Simulation summary

Formula, Symmetry, Case, Method, Result
Si, Fd3̄m, "lattice Si atom given an initial recoil energy, E_PKA = 14.3 eV, one run, T = 0 K, 144 atoms, CN = 4 (Si), initial velocity along [0.83 -0.98 -1], 5° off the PKA→bonded neighbor vector, impact parameter b = 0.2 Å to Si 2.4 Å ahead", r2SCAN molecular dynamics, distance of the struck atom from its site (at 3.43 fs) 0.34 Å; distance of the struck atom from its site (at 5.84 fs) 0.56 Å; distance of the struck atom from its site (at 8.62 fs) 0.77 Å; distance of the struck atom from its site (at 12.44 fs) 0.93 Å; distance of the struck atom from its site (at 17.21 fs) 0.96 Å; distance of the struck atom from its site (at 25.48 fs) 0.85 Å
SiO₂, -, "lattice O atom given an initial recoil energy, α-quartz type, PKA coordinated by 2 Si, 180-atom supercell, 0 K, recoil direction [0.1 0.09 -0.19 1], 54° from the direction to a bonded neighbor, impact parameter 1.3 Å with the Si atom 1.0 Å ahead, PKA energy 15.7 eV, single trajectory", r2SCAN molecular dynamics, distance of the struck atom from its site (at 2.45 fs) 0.33 Å; distance of the struck atom from its site (at 4.09 fs) 0.54 Å; distance of the struck atom from its site (at 5.8 fs) 0.73 Å; distance of the struck atom from its site (at 8.6 fs) 1.02 Å; distance of the struck atom from its site (at 12.76 fs) 1.40 Å; distance of the struck atom from its site (at 18.91 fs) 1.83 Å
MgO, Fm3̄m, "lattice O atom given an initial recoil energy, primary knock-on atom with 6 bonds to Mg, initial kinetic energy 27.1 eV, directed along [-0.73 -0.14 -1], 37° from head-on with a bonded neighbor, aimed 0.6 Å wide of the O atom 2.9 Å ahead, one 184-atom simulation at 0 K", r2SCAN molecular dynamics, distance of the struck atom from its site (at 2.49 fs) 0.45 Å; distance of the struck atom from its site (at 3.74 fs) 0.66 Å; distance of the struck atom from its site (at 5.66 fs) 0.97 Å; distance of the struck atom from its site (at 8.45 fs) 1.36 Å; distance of the struck atom from its site (at 12.72 fs) 1.82 Å; distance of the struck atom from its site (at 19.03 fs) 2.38 Å
SiC, P6₃mc, "lattice Si atom given an initial recoil energy, single 67.5 eV recoil event, 4H structure, one of the nonequivalent lattice sites, 4-fold coordinated by C, 192-atom simulation cell, T = 0 K, initial velocity along [-0.2 -0.8 1 0.35] at 54° to a nearest-neighbor direction, aimed 0.7 Å wide of the Si atom 4.3 Å ahead", r2SCAN molecular dynamics, distance of the struck atom from its site (at 36.25 fs) 3.40 Å; distance of the struck atom from its site (at 55.51 fs) 3.43 Å; distance of the struck atom from its site (at 82.53 fs) 4.07 Å; distance of the struck atom from its site (at 123.26 fs) 4.40 Å; distance of the struck atom from its site (at 184.46 fs) 3.57 Å; distance of the struck atom from its site (at 276.29 fs) 4.15 Å